First-principles data

GGA-PBEsol predicts that InAl2P2N in I-4m2 has an effective mass of electrons of 0.08 m₀.

MACE-MPA-0 (machine-learned potential) predicts that HgAsP in R3m (remark: doubtful: it relaxed to a cell whose proportions differ from the given one's by over 8%) has a ΔEf of 0.04 eV per atom.